LAK + Boltzmann transport with a constant relaxation time gives NaCl-type yttrium monoselenide (r2SCAN structure) (remark: the same calculation in r2SCAN missed its lab check on Hall coefficients for a constant mean free path; the lattice has imaginary phonons at 295 K in one or more functionals) an ordinary R_H at 295 K (low-field limit, negative if electron-like) of -2.43 ×10⁻¹⁰ m³/C.

r2SCAN ΔSCF on HSE06 geometries gives an O atom (bonded to 1 Ga at 1.88 Å, 2 Zn at 1.99 to 2.13 Å and 1 Al at 2.04 Å; 2.9 Å from the defect's centre; 2.1 Å into the amorphous InGaZn4O7 from the interface) at N on O's site with added H (charge 0; 1.7 Å into the amorphous InGaZn4O7 from the interface) in a stack of amorphous Al₂O₃/amorphous InGaZn₄O₇ heterostructure (remark: atoms' shifts narrowly missed their lab check; one small model of the interface; a lower structure may be missing) an O 1s BE shift (reference: mean peak position inside the amorphous InGaZn₄O₇, defect absent) of 0.80 eV.

r2SCAN meta-GGA predicts that cleavage on the (11-20) plane of Al2O3 (space group R-3c) (corundum-type structure, cut between atomic planes 0.54 Å apart, with O outermost on both sides) has a traction at a rigid opening displacement of 1.4 Å of 18.1 GPa, a traction at a rigid opening displacement of 1.9 Å of 8.31 GPa, a traction at a rigid opening displacement of 2.6 Å of 2.76 GPa and a traction at a rigid opening displacement of 3.6 Å of 0.58 GPa.

ωB97M-V//ωB97X-D3(BJ) predicts that the gas-phase dissociation In(NMe2)2⁺ → In(NMe2)⁺ + NMe2 (remark: not checked against measurements; a ground state's spin is unsure) has a ΔE_diss(0 K) of 1.07 eV.

ωB97M-V//ωB97X-D3(BJ) gives gaseous CCl2CCl (remark: not checked against measurements) an adiabatic IP of 8.68 eV.

HSE06 ΔSCF on HSE06+D3(BJ) geometries predicts that an Al atom (bonded to 1 F at 1.66 Å and 3 O at 1.74 to 1.81 Å; bonded to the added F; 1.9 Å into the amorphous Al2O3 from the interface) at an O dangling bond (backed by one Al) with F in place of the O (charge 0; 0.8 Å into the amorphous Al2O3 from the interface) in a stack of non-crystalline Al₂O₃ on top of a single MoS₂ monolayer (remark: atoms' shifts narrowly missed their lab check; one small model of the interface; the frozen core made Al's shifts 12% off in test molecules) has an Al 2p core-level shift relative to the same atom in the defect-free structure of 0.25 eV.

HSE06 on r2SCAN+rVV10 geometries predicts that Ca-doped wurtzite ZnO with Ca on 50% of cation sites (stress-free, one quasi-random Zn24Ca24O48 cell) (remark: this method missed its lab check) has a calculated band-gap energy (counting any defect levels) of 3.56 eV.

rev-vdW-DF2 predicts that adsorbed SiClF₂ on Si-terminated tetragonal WSi₂(112) (remark: this method missed its lab check) has an energy of formation from HF(g), SiH₄(g), HCl(g) and H₂(g) of -4.26 eV.

r2SCAN + T-matrix and Boltzmann transport predicts that the point defect C_Ge in zinc blende GeSi (space group F4̄3m) (ordered model, neutral, 1e20 defects/cm³) (remark: this method missed its lab check; the real, disordered material conducts heat much less well) has a κ_lat at room temperature with boundary scattering (L = 20 nm) of 7.80 W/mK, a κ_lat at room temperature with boundary scattering (L = 100 nm) of 17.4 W/mK and a κ_lat at room temperature with boundary scattering (L = 1000 nm) of 39.3 W/mK.

RPBE + Boltzmann transport gives Hf₂PbC (hafnium lead carbide) (space group P6₃/mmc) (remark: the same calculation in r2SCAN missed its lab check) an electron-phonon resistivity at 373 K along [100] of 16.2 μΩ·cm, an electrical resistivity due to phonon scattering at 373 K, current along c of 76.7 μΩ·cm and an average electrical resistivity over crystal directions at 373 K, phonon scattering only of 22.0 μΩ·cm.

r2SCAN+rVV10 gives a ferroelectric Pca2_1 ZrO₂(001) film sandwiched between Mo-terminated MoN(0001) electrodes under short-circuit conditions (8 cation planes thick, NiAs-type MoN strained to fit the film, abrupt single-domain model, polarization counted from cubic fluorite, planes counted from the interface that the polarization points away from) (remark: not checked against measurements; the electrode is strained by up to 7.6%) a DOS at the Fermi level in cation layer 7 of 0.0047 per eV per cation and a DOS at the Fermi level in cation layer 8 of 0.11 per eV per cation.

rev-vdW-DF2 predicts that the reaction AlCpI* → AlI* + (Cp)* on Al-terminated Al3Ti(110) (remark: this method puts whole depositions too far uphill) has a reaction energy relative to isolated adsorbed species, without coadsorbate interactions of 0.39 eV.

ωB97X-D3(BJ) gives gaseous ZnH(tBu)⁻ (doublet, anion of: (tert-butyl)hydridozinc) (remark: the ion is at best metastable) a Zn–H interatomic distance (central atom to ligand) of 1.633 Å, a Zn–C interatomic distance (central atom to ligand) of 2.062 Å and an angle C-Zn-H of 127 degrees.

transition-state theory on optB88-vdW//r2SCAN+rVV10 predicts that tricarbonyl(trimethylenemethane)ruthenium adsorbed on a full inhibitor layer of aniline (bound by aniline + OH* → C6H6N* + H2O; 3.9 per nm²), less one molecule per cell, on amorphous Ta₂O₅ surface with an OH density of 4.7 nm⁻² (1.27 nm² cell) (remark: not checked against measurements; one patch of a glass that a learned potential made; the slab has a lower form; with estimated vibrations) has a molecular desorption activation energy from the local Arrhenius slope at 250 °C of 0.66 eV, a log10[k_des,mol (s⁻¹)] at 150 °C of 9.7, a log10[k_des,mol (s⁻¹)] at 250 °C of 11.2 and a log10[k_des,mol (s⁻¹)] at 350 °C of 12.2.

rev-vdW-DF2 gives Ru(C₅H₅)(CO)₂I (solid) (molecular crystal, space group P21/c, 4 formula units per primitive cell, an ordered model of a disordered crystal) (remark: this method missed its lab check on differences between like compounds; probably too high, as the crystal has no thermal expansion or disorder) a subl. entropy (298 K, 1 bar) of 203 J/(mol K).

transition-state theory on optB88-vdW//r2SCAN+rVV10 (no better than guessing on published processes) predicts that the initial uptake of bis(2,4-dimethylpentadienyl)ruthenium after the inhibitor aniline (100 Pa; a layer with a one-molecule gap in each cell wherever it stays) on bare Ru(0001) versus amorphous SiO2 with 4.1 OH per nm² (precursor at 10 Pa) (remark: r2SCAN+rVV10 missed its lab check on sticking probabilities; first steps on ideal surfaces, not a film's selectivity; one patch of a glass that a learned potential made; the limits are for a further step that takes 1 s or no time; the slab has a lower form; this approach missed its lab check on selectivity; uptake on Ru(0001) may be too high; uptake on SiO2 is rough) has a minimum log10 ratio of the uptake rate on Ru(0001) to that on SiO₂ at 150 °C of 0.0 and an upper bound of log_10(r_Ru(0001)/r_SiO₂), r = uptake rate, at 150 °C of 6.0.

ωB97M-V//ωB97X-D3(BJ) gives the gas-phase dissociative electron attachment e⁻ + MnCpF → MnF⁻ + Cp (remark: not checked against measurements) a reaction threshold energy from thermochemistry at 0 K of 2.01 eV.

RPBE//rev-vdW-DF2 gives CH₃O adsorbed on the Mo/N-terminated (001) surface of β-Mo₂N (remark: the same calculation in rev-vdW-DF2 missed its lab check) an energy of formation from CH₄(g), H₂O(g) and H₂(g) of 0.66 eV.

DD-PBE0 predicts that interstitial O in amorphous In-Zn oxide (In:Zn = 1:2) (at a site where it rests at charge 0 as a peroxide ion, with O bonded to In at 2.23 Å, In at 2.32 Å, and O bonded to In at 2.19 Å, In at 2.29 Å, In at 2.41 Å) (remark: a learned potential made the glass; not checked against measurements, and a related check on crystals missed; a single hole may be bound too weakly; one site in one model) has a charge-state transition level (−1/0) under the CBM of 0.64 eV, a charge-state transition level (−2/−1) under the CBM of 1.40 eV, a charge-state transition level (−1/0) referenced to the VBM of 2.28 eV and a charge-state transition level (−2/−1) referenced to the VBM of 1.52 eV.

DFT (PBEsol) gives perovskite-type SrTiO₃ ((111) film clamped to the lattice of SrIrO3, space group Cc, pseudocubic axes a ≤ b ≤ c, single domain at 0 K and fixed strain) (remark: the same calculation in r2SCAN+rVV10 missed its lab check; functionals disagree over twofold along one direction; functionals disagree on how polar it is; the cell is polar, so this may be a frozen ferroelectric's response; its symmetry isn't settled; omits the quantum motion that keeps real SrTiO3 non-polar) an average static dielectric constant of 239, a total (electronic + ionic) out-of-plane dielectric constant of 159, a static dielectric constant along a of 149, a zero-frequency dielectric constant for E ∥ b of 284 and a static dielectric tensor component ε_cc of 284.

HSE06 ΔSCF on r2SCAN+rVV10 geometries gives a C atom (in C7H6O; bonded to 3 C) of reacted benzaldehyde (inserted into a surface Si-Si bond) on Si(100)-(2×1) with one OH and one H coadsorbed on each dimer in a non-alternating arrangement along the row (coverage 0.85 per nm²) (remark: its lab check passed, but had no case like this; other products may be lower) a C 1s core ionization energy (relative to the vacuum level of the surface with no adsorbate, calibrated using one experimental peak) of 289.16 eV.

r2SCAN on r2SCAN+rVV10 geometries predicts that an O atom (in ClMoO2; bonded to Mo; accepting an H bond from O; one of 2 alike) of the adsorbed product of the step O-H* + MoO2Cl2 → O-MoO2Cl* + HCl on TiN(111), with a full layer of O in the places of the next N, and H on one O in three (coverage 1.08 per nm²) (remark: an idealized termination; the product may have lower forms) has a Bader charge on O in the ground state of -0.85 e, a final-state Bader charge of O, including the core-hole charge of -0.62 e and a number of electrons gained by the adsorbate on core-hole formation from Bader analysis, which overestimates the charge transfer of 0.93.

r2SCAN+rVV10 gives Ge-doped polar orthorhombic (Pca2_1) ZrO₂ with Ge on 6.25% of the cation sites and uncompensated vacancies on 3.12% of the O sites (stress-free, one quasi-random Zr30Ge2O62 cell, uniform polarization reversal with oxygen crossing the cation planes, through Pbcm) (remark: this method missed its lab check; real films switch at far lower fields) a forward intrinsic coercive field (maximum-slope estimate from the switching path) of 11.8 MV/cm and a homogeneous-switching coercive field from the path's steepest slope, backward of 11.8 MV/cm.

ωB97M-V//ωB97X-D3(BJ) predicts that the electron-induced ion-pair dissociation of gaseous Fe(CO)₂(NO)₂ into CO⁺ and Fe(CO)(NO)₂⁻ (remark: not checked against measurements; spin-contaminated) has a reaction threshold energy from thermochemistry at 0 K of 13.61 eV.